A Ga atom (bonded to 4 O at 1.84 to 1.93 Å) (the lower in coupling of 2 such) in amorphous InGaZnO4 generated with a cooling rate of 3 K/ps (defect-free, quenched sample 4) was studied in LAK on r2SCAN geometries (remark: such values missed their lab check; a learned potential made the glass), where its C_Q(⁷¹Ga) equals -16.0 MHz.

A Ga atom (bonded to 5 O; 2.94 Å from the defect) at an O vacancy holding one H (charge -1; as H on metal; the missing O was bonded to 3 Ga; nearest metals Ga at 1.5 Å, Ga at 1.7 Å, Ga at 2.2 Å, Ga at 2.9 Å and Ga at 3.4 Å) in Ga2O3 in the amorphous phase was studied in HSE06 on r2SCAN geometries (remark: such values missed their lab check; a learned potential made the glass; metals trap two of the electrons, and in HSE06 such forms are almost never as stable as charge +1; includes a lasting rearrangement of the glass), where its C_Q(⁷¹Ga) equals 16.2 MHz.